DFT results

compound, case, functional, remark, (-1/-2) charge transition level above the VBM of 4H-SiC [eV]
Si vacancy-H complex in the near-interface region of SiO2 on polar faces of 4H-SiC, "d = 0.7 Å into 4H-SiC, interface 1: SiO2/Si-face 4H-SiC(0001)", HISS, one site in one model; a broken-symmetry spin state; the same calculation in HSE06 missed its lab check, 2.38